## In2Ga2B4AsP7 in P1, no. 1, P1 ordering, 25% unlike pairs
GGA-PBEsol results
energy relative to the P1 order with 32% unlike pairs: 21.44 meV/atom